* Ba2BiO4 in P1, #1: r²SCAN average Bader charge of Ba 1.55 e, average Bader charge of Bi 2.20 e, average Bader charge of O -1.33 e
* LiMgPb2 in P4/mmm, #123: r²SCAN average Bader charge of Li 0.87 e, average Bader charge of Mg 1.45 e, average Bader charge of Pb -1.16 e